Computed values

Task: estimate the PBEsol result for Al₂GaScN₄ (Pm, no. 6).
Answer: static dielectric constant κ 10.6

Q: What does PBEsol give for lutetium pyrosilicate (Lu₂Si₂O₇) (Fd3̄m, no. 227)?
A: The static dielectric constant κ is 17.5.

Task: estimate the LDA result for zinc-blende beryllium selenide.
Answer: static dielectric constant κ 7.6

Q: What does PBEsol give for ordered AlAs₀.₈₇₅Sb₀.₁₂₅ (Pm, no. 6) (remark: doubtful)?
A: The static dielectric constant κ is 11.9.